Computed values

Formula  Symmetry  System  Method  Remark  Result
wurtzite aluminium nitride  -  (Li$_\text{Al}$ + V$_\text{N}$) complex, charge -2, spin 1/2, about Cs symmetry, nucleus: Al with 3 N at 1.90 to 1.92 Å, with the most spin  PBEsol on HSE06 geometries  -  ²⁷Al quadrupolar coupling constant -1.63 MHz; N↑ − N↓ in the atom's Voronoi cell 0.235 electrons
the reaction Si2Cl6* → SiCl2SiCl3* + Cl* on Si-terminated NbSi2(10-12) precovered with 5.2 Br per nm²  -  1.53 nm² cell  optB88-vdW//rev-vdW-DF2  the same calculation in rev-vdW-DF2 missed its lab check on clean surfaces' barriers; DFT didn't follow the whole path; it binds differently on the clean surface  ΔΔE_TS (covered − clean, each vs. gas phase) 0.56 eV
Ru(CO)5 adsorbed on Ru(0001) precovered with 7.5 CO per nm²  -  1.59 nm² cell  optB88-vdW//rev-vdW-DF2  the same calculation in rev-vdW-DF2 missed its lab check on clean surfaces; a ligand is bound by another atom than usual; an adsorbed state may be short-lived  adsorption energy, with more negative values meaning stronger binding -3.33 eV
Ag_1 on W(100)  -  -  r2SCAN+rVV10  this method missed its lab check on metal adatoms; the program warned about an electronic state; the slab's magnetism may be an artefact  adatom binding energy relative to the free atom (negative = bound) -3.457 eV
interstitial F in amorphous In-Ga-Zn oxide (In:Ga:Zn = 1:1:2)  -  at a site where it rests at charge -1 as a fluoride ion, with F bonded to Zn at 1.95 Å, Ga at 2.00 Å, Zn at 2.47 Å, Fermi level at the conduction band minimum, against ½F2  HSE06  a learned potential made the glass; not checked against measurements; one site in one model  E$_f$ (q = -1) -2.89 eV
In-Ga-Zn oxide (amorphous, 10:1:1 metal atomic ratio)  -  Zn atom (bonded to 5 O; 3.24 Å from the defect) at interstitial H (charge -1; as a hydroxyl; nearest metals Ga at 2.4 Å, In at 2.6 Å, In at 2.7 Å, In at 2.7 Å and In at 3.2 Å)  LAK on r2SCAN geometries  such values missed their lab check; a learned potential made the glass; metals trap two of the electrons, and in HSE06 such forms are almost never as stable as charge +1; includes a lasting rearrangement of the glass  ⁶⁷Zn C_Q 33.7 MHz
indium monophosphide (InP)  F$\bar{4}$3m, No. 216  Cu_i at the 30° P-core Shockley partial, Burgers vector 1/6⟨112⟩, line along ⟨110⟩, glide plane (111), core structure: glide set, with its core atoms paired along the line, one defect per 16.7 Å of line  r²SCAN  this method missed its lab check in Si; includes the potential of a charged line, which depends on the cell  E$_b$ to the dislocation (E$_b$ > 0 attractive), E$_F$ at midgap, q$_{core}$ = -1, q$_{bulk}$ = +1 0.82 eV; binding energy to the dislocation in charge state +1 (positive = attractive) 0.15 eV
O-vacancy–2H complex near the interface of an amorphous HfO$_2$ overlayer on monolayer MoS$_2$  -  at a depth of 1.1 Å in amorphous HfO$_2$ from interface 1  HSE06+D3(BJ)  one site in one model; the defect moves or rebonds away from this site; a lower structure may be missing; the passivant doesn't stay bonded at the defect; not checked against measurements  binding energy (positive if bound) relative to 2 free H atoms (Fermi level at the VBM of monolayer MoS2) 8.68 eV; binding energy (positive if bound) relative to 2 free H atoms (Fermi level at mid-gap of monolayer MoS2) 6.56 eV; binding energy (positive if bound) relative to 2 free H atoms (Fermi level at the CBM of monolayer MoS2) 4.44 eV
gas-phase reaction Rh(Me-amd)3 → Rh(Me-amd)2 + Me-amd  -  Me-amd: N,N'-dimethylacetamidinato  a collision-limit estimate on ωB97M-V//PBE0-D3(BJ)  not checked against measurements  log10 k$_∞$ (s⁻¹), upper bound, 300 °C -0.8; log10 k$_∞$ (s⁻¹), upper bound, 400 °C 2.4
cubic yttrium sesquioxide  Ia$\bar{3}$, No. 206  Sr$_\text{Y}$, substitutional 8a site bonded to 6 O, mean bond length at the site 2.28 Å, atoms exchanged with the pure elemental phases  HSE06  a hybrid suits this metal reservoir poorly; not checked against measurements  formation energy in the +1 charge state with the Fermi level at the valence band maximum 4.30 eV
Si at the Σ7 (111) twist grain boundary in fcc Cu  -  substituting for Cu, 2.58 solute atoms per nm²  r²SCAN  the solute changed the boundary's structure  nearest-neighbour Si–Cu spacing (minimum) 2.46 Å; Q$_{Bader}$ of solute Si 0.07 e; solute-induced expansion normal to the boundary (relative to the clean boundary) -0.01 Å
(Sr, Hf) co-doped layered hexagonal GaN with 4.17% Sr and 4.17% Hf on the cation sites, layers held flat  -  relaxed lattice parameters and positions (zero stress), one Ga$_{44}$Sr$_2$Hf$_2$N$_{48}$ SQS, no configurational averaging  LDA  not checked against measurements  lattice constant a 3.336 Å; cell length c 4.673 Å
polar Pca2₁ HfO$_2$ with cation-site fractions of 6.25% Al and 6.25% Nb  -  (001) film with ε$_{xx}$ = ε$_{yy}$ = 0% in the film plane, one Hf$_{28}$Al$_2$Nb$_2$O$_{64}$ SQS supercell, homogeneous reversal, former spacer layers carrying the polarization afterwards and former polar layers acting as spacers  r2SCAN+rVV10  this method missed its lab check; real films switch at far lower fields  intrinsic switching field from the maximum slope of the energy path, forward 21.9 MV/cm; intrinsic switching field from the maximum slope of the energy path, backward 18.6 MV/cm
wurtzite GaN  P63mc  Ag on Ga's site, charge +1, spin 3/2, about C3v symmetry, nucleus: Ga with 4 N at 1.94 to 1.95 Å, 5.52 Å from the atom with the most spin, mean of 3 alike  PBEsol on HSE06 geometries  -  ⁶⁹Ga quadrupole coupling constant 1.78 MHz; N↑ − N↓ in the atom's Voronoi cell -0.001 electrons
atomic C coadsorbed with 5.8 preadsorbed N atoms per nm² on Ir(111)  -  supercell area of 1.03 nm²  RPBE//rev-vdW-DF2  the same calculation in rev-vdW-DF2 missed its lab check on clean surfaces  formation energy referenced to gas-phase CH$_4$ and H$_2$ 2.81 eV; adsorption energy difference from the bare surface (positive if weaker) 1.08 eV
In-Ga-Zn oxide (amorphous, 2:1:3 metal atomic ratio)  -  O atom (bonded to 2 In and 2 Zn; 3.30 Å from the defect) at interstitial H (charge +1; as a hydroxyl; nearest metals Ga at 2.5 Å, In at 2.5 Å, Ga at 2.8 Å, Zn at 2.9 Å and In at 2.9 Å)  r²SCAN  such values missed their lab check; a learned potential made the glass  oxygen-17 quadrupolar coupling C_Q -2.68 MHz; quadrupole asymmetry parameter η 0.21
In-Ga-Zn oxide (amorphous, 2:2:1 metal atomic ratio)  -  O atom (of a hydroxyl; neighbours In at 2.09 Å (which has 5 O), In at 2.28 Å (6 O); H at 0.977 Å; 0.98 Å from the defect) at interstitial H (charge +1; as a hydroxyl; nearest metals In at 2.4 Å, In at 2.6 Å, Ga at 2.7 Å, In at 3.1 Å and In at 3.3 Å), smeared by 1 eV, energy axis anchored to the peak position measured for ZnO  r2SCAN with a full core hole  not checked against measurements; a learned potential made the glass; includes a lasting rearrangement of the glass  oxygen K-edge photoabsorption cross section at peak 1 of 3 0.86 Mb; maximum cross-section σ$_{max}$ of O K-edge absorption peak 2 of 3 1.04 Mb; σ$_{peak}$ (O K-edge XAS, peak 3 of 3) 0.48 Mb
hafnium zirconate (HfZrO$_4$)  Cmmm, No. 65  Sr$_\text{Hf}$, Δμ$_i$ = 0 for all elements, relative to the elemental phases  HSE06  a hybrid suits this metal reservoir poorly; not checked against measurements  ΔH$_f$ (E$_F$ = E$_{VBM}$ + E$_g$/2) 4.43 eV; q minimizing the formation energy E$_f$(q) at E$_F$ = E$_g$/2 above the VBM -2 e; formation energy in the +1 charge state with the Fermi level at the valence band maximum 7.75 eV; formation energy in the -2 charge state with the Fermi level at the valence band maximum 9.79 eV
wurtzite CdS (P63mc) with In on 6.25% of the Cd sites (1.2×10²¹ cm⁻³)  -  periodic array of neutral dopants, at the undoped r2SCAN+rVV10 lattice, no spin-orbit coupling  HSE06 on r2SCAN geometries  this method missed its lab check  electron optical mass parallel to c for the rigid-band host at equal carrier concentration 0.460 m_0; m*$_{opt}$ ⊥ c (undoped host, rigid bands, same n) 0.493 m_0
Rh(111)-supported In6 cluster  -  most stable flat-lying geometry  PBEsol  -  shortest In-In distance in the cluster 3.00 Å; d$_{min}$ to surface Rh 2.62 Å; Σq_Bader over the cluster atoms 1.92 e; m$_s$ of the cluster (Hirshfeld, net) 0.0 μB; cluster adhesion energy referenced to the unrelaxed gas-phase cluster in its supported shape (positive means bound) 13.38 eV
single-silanol-terminated (101) surface of α-cristobalite SiO$_2$ with a hydroxyl density of 4.9 nm⁻²  -  etch step (*CH2)(*O)2SiF + HF(g) + NH3(g) → (*CH2)(*O)SiF2 + *OH + NH3(g) (HF breaking the Si-O back bond, with NH3 as the proton's relay; CH2 in place of one of the site's O neighbours), cell area 1.63 nm²  r2SCAN+rVV10  this method missed its lab check on barriers; a better way to the gas may need less; a higher saddle may lie on the way; a proton is already shared or passed in the adsorbed state  max(E$_{later}$ − E$_{earlier}$) over all pairs of states on the reaction pathway, desorption included 2.01 eV
β-Si3N4(0001) with 6.0 F and 6.0 NH per nm²  -  etch step (*N)2SiF2 + H2O(g) → (*N)SiF2(OH) + *NH (H2O breaking the Si-N back bond; once the site has reacted with 1 HF; the site also has a dative bond to *NH2), 1.50 nm² cell  HSE06-D3(BJ)//r2SCAN+rVV10  r2SCAN+rVV10 missed its lab check on barriers; a higher saddle may lie on the way; a lower path may exist  forward barrier from the adsorbed state 1.18 eV; transition state energy E$_{TS}$ referenced to the free reactants 0.81 eV
MoO$_2$Br$_2$(ads) → MoO$_2$Br(ads) + Br(ads) on Si-terminated tetragonal MoSi$_2$(112), CH$_3$-precovered at 6.5 nm⁻²  -  supercell area of 1.24 nm²  rev-vdW-DF2  this method missed its lab check on clean surfaces' barriers; the layer has a lower arrangement that the search missed; the saddle has no imaginary mode on a rigid slab; the surface itself rearranges; the layer rearranges into a higher form than its reference, and a lower one may exist; may include a further rebuilding of the surface  E$_a$,app (from the gas-phase reactant) -1.07 eV; ΔΔE_TS (covered − clean, each vs. gas phase) 1.87 eV
monoclinic zirconium(IV) oxide  P2$_1$/c, No. 14  Be$_\text{Zr}$, total magnetization (μB): 0 for q = 0, 1 for q = -1, metastable minimum for q = 0  DD-r2SCAN  it has rearranged away from the named sites; the same atoms are lower as another defect; one charge is never the lowest (negative U)  E(0/-) - E$_{VBM}$ 1.52 eV; E$_{CBM}$ - E(0/-) 4.49 eV